When In5GaSb5As in P3m1 ((0001) plane strained biaxially by -0.75%) is calculated with r²SCAN, the energy relative to the unstrained cell is 1.191 meV/atom and the mean in-plane stress, positive in tension is -0.762 GPa.
When HfTiS3Se in Pm (+0.5% biaxial strain in the (100) plane) is calculated with rev-vdW-DF2, the energy relative to the unstrained cell is 0.374 meV/atom and the mean in-plane stress, positive in tension is 0.761 GPa.
We ran GGA-PBEsol on Bi3SbS3 in P2_1/m ((100) plane strained biaxially by -2%) and found that its energy relative to the unstrained cell is 5.974 meV/atom and its mean in-plane stress, positive in tension is -1.536 GPa.
We ran r²SCAN on CsGeTaS5 in P-1 (under biaxial strain of +3.6% in the (001) plane, other dimensions fixed) and found that its energy relative to the unstrained cell is 9.757 meV/atom and its mean in-plane stress, positive in tension is 1.537 GPa.